## amorphous InGaZnO4 cooled from the melt at 3 K/ps, Ga atom (bonded to 4 O; 2.88 Å from the defect) at an O vacancy (charge +2; the missing O was bonded to 2 In, 1 Ga and 1 Zn; nearest metals In at 2.4 Å, In at 2.5 Å, Zn at 2.5 Å, Ga at 2.9 Å and Ga at 3.4 Å)
r2SCAN results
remark: not checked against measurements; a learned potential made the glass; without the cell's charged background, about 0.2 eV higher per unit of positive charge; with the core hole its sign may differ
initial-state Ga 1s binding-energy shift (relative to its element's mean in the defect-free film): 0.38 eV
initial-state Ga 1s binding-energy shift (relative to the same atom without the defect): -0.02 eV

## rhodium aluminide (Pm-3m, no. 221), free-standing [111] nanowire (d = 0.96 nm), 28 atoms per unit cell, composition Al14Rh14
PBEsol on rescaled r2SCAN geometries results
density of states at the Fermi level: 0.839 states/(eV atom)

## gas-phase dissociative electron attachment e⁻ + GeH(OMe)2 → GeH(OMe)⁻ + OCH3
CCSD(T)//ωB97X-D3(BJ) results
remark: not checked against measurements
thermochemical threshold energy at 0 K: 1.58 eV

## wurtzite AlN alloyed with Be and Zr at 4.17% and 4.17% of the cation sites, respectively, zero stress, one Al44Be2Zr2N48 special quasirandom structure (SQS)
r2SCAN results
static permittivity perpendicular to c (at fixed strain): 8.36
static permittivity along c (at fixed strain): 10.09